GGA-PBEsol predicts that ZnCu2Ag12 [Immm, orthorhombic] has a D(E) averaged from about 0.4 eV below to about 0.4 eV above E_F of 0.274 states/eV per atom, a highest phonon frequency at q = 0 for the cell used in the calculation of 182.7 cm⁻¹ and a mixing enthalpy with respect to Immm CuAg4 and Immm ZnAg4 of -3.575 meV/atom. r²SCAN predicts that Sc6NbO12 [R-3] has a cell length a of 9.282 Å and a c-axis lattice parameter of 8.732 Å.